Calculated properties

Calculations on tetragonal KBeSb [P4/nmm] with r²SCAN+rVV10 yield a computed band gap of 0.3 eV. Calculations on triclinic LiSi6N4 [P1] with r²SCAN yield a density ρ of 2.71 g/cm³, an energy relative to the most stable decomposition products of 73 meV per atom and a cohesive energy E_c of 5.28 eV per atom. With r²SCAN, we obtain for RhBi2 [P31m] a formation energy per atom of -0.2 eV per atom. Calculations on trigonal Na2LiSi2B6 [P-3m1] with r²SCAN yield a density ρ of 2.01 g/cm³, an energy relative to the most stable decomposition products of 38 meV per atom and a cohesive energy E_c of 4.71 eV per atom.